transition-state theory on r2SCAN+rVV10 run on amorphous SiO₂ with 4.1 OH per 100 Å² of surface, reaction O-H* + AlH3(NMe3) → O-AlH2(NMe3)* + H2 (AlH3(NMe3) = trihydrido(trimethylamine)aluminium) at a full inhibitor layer of (dimethylamino)trimethylsilane (bound by SiMe3(NMe2) + H* → SiC3H9* + C2H7N; 2.8 per nm²), 1.45 nm² cell, gas at 10 Pa (remark: not checked against measurements; one patch of a glass that a learned potential made; the slab has a lower form; with estimated vibrations) finished: log10 of the net turnover frequency in s⁻¹ at 150 °C, neglecting competing reactions = -9.6, log10 of the net turnover frequency in s⁻¹ at 250 °C, neglecting competing reactions = -8.0, log10 of the net turnover frequency in s⁻¹ at 350 °C, neglecting competing reactions = -6.8
transition-state theory on rev-vdW-DF2//r2SCAN+rVV10 run on amorphous HfO2 with 6.7 F per nm², reaction [C2H6N]* + MoO2Cl2 → Cl* + [C2H6N]MoO2Cl at a full inhibitor layer of (dimethylamino)trimethylsilane (bound by SiMe3(NMe2) + F* → C2H6N* + SiC3H9F; 2.5 per nm²), less one molecule per cell,, 1.19 nm² cell, gas at 10 Pa (remark: not checked against measurements; one patch of a glass that a learned potential made; other bonds change too; the slab has a lower form; with estimated vibrations) finished: log10 of the net turnover frequency in s⁻¹ at 250 °C, neglecting competing reactions = -11.9, log10 of the net turnover frequency in s⁻¹ at 400 °C, neglecting competing reactions = -9.5, log10 of the net turnover frequency in s⁻¹ at 550 °C, neglecting competing reactions = -7.9
transition-state theory on r2SCAN+rVV10 run on W(110) (clean surface), reaction [C3H4F3S]* + MoCl5 → Cl* + [C3H4F3S]MoCl4 at a full inhibitor layer of CF3C2H4SH (bound by CF3C2H4SH → C3H4SF3* + ½ H2; 6.1 per nm²), 1.48 nm² cell, gas at 10 Pa (remark: not checked against measurements; from a constrained structure, not a true saddle; the final products' energy is unknown; the top may be a constrained point on the way into the layer; with estimated vibrations) finished: log10 of the net turnover frequency in s⁻¹ at 250 °C, neglecting competing reactions = -48.7, log10 of the net turnover frequency in s⁻¹ at 400 °C, neglecting competing reactions = -38.2, log10 of the net turnover frequency in s⁻¹ at 550 °C, neglecting competing reactions = -31.4
transition-state theory on rev-vdW-DF2//r2SCAN+rVV10 run on Cu(111) (clean surface), reaction Ru(tmm)(CO)3 → Ru(tmm)(CO)2* + CO* (Ru(tmm)(CO)3 = tricarbonyl(trimethylenemethane)ruthenium) at a full inhibitor layer of isopropanol (bound by iPrOH → C3H7O* + ½ H2; 3.4 per nm²), 1.48 nm² cell, gas at 10 Pa (remark: not checked against measurements; from a constrained structure, not a true saddle; the inhibitors move aside, over an unknown barrier; the product can fall back, so it assumes a further step that takes 1 s; the top may be a constrained point on the way into the layer; with estimated vibrations) finished: log10 of the net turnover frequency in s⁻¹ at 150 °C, neglecting competing reactions = -23.9, log10 of the net turnover frequency in s⁻¹ at 250 °C, neglecting competing reactions = -21.8, log10 of the net turnover frequency in s⁻¹ at 350 °C, neglecting competing reactions = -20.4
transition-state theory on r2SCAN+rVV10 run on TiN (100), bare, reaction MoO2Cl2 → MoO2Cl* + Cl* at a full inhibitor layer of p-toluidine (bound by toluidine → C7H8N* + ½ H2; 5.6 per nm²), 1.78 nm² cell, gas at 10 Pa (remark: not checked against measurements; from a constrained structure, not a true saddle; the final products' energy is unknown; the inhibitors move aside, over an unknown barrier; with estimated vibrations) finished: log10 of the net turnover frequency in s⁻¹ at 250 °C, neglecting competing reactions = -36.3, log10 of the net turnover frequency in s⁻¹ at 400 °C, neglecting competing reactions = -28.7, log10 of the net turnover frequency in s⁻¹ at 550 °C, neglecting competing reactions = -23.8
transition-state theory on optB88-vdW//r2SCAN+rVV10 run on Ru(0001) (clean surface), reaction Ru(tmm)(CO)3 → C7H5O3Ru* + H* (by C-H scission; Ru(tmm)(CO)3 = tricarbonyl(trimethylenemethane)ruthenium) at a full inhibitor layer of dichlorodimethylsilane (bound by SiMe2Cl2 → SiC2H5Cl2* + ½ H2; 2.5 per nm²), 1.57 nm² cell, gas at 10 Pa (remark: not checked against measurements; a higher saddle may lie on the way; an unconfirmed saddle; may include the layer's own decomposition; other bonds change too; the true top may be higher; with estimated vibrations) finished: log10 of the net turnover frequency in s⁻¹ at 150 °C, neglecting competing reactions = 4.2, log10 of the net turnover frequency in s⁻¹ at 250 °C, neglecting competing reactions = 4.2, log10 of the net turnover frequency in s⁻¹ at 350 °C, neglecting competing reactions = 4.1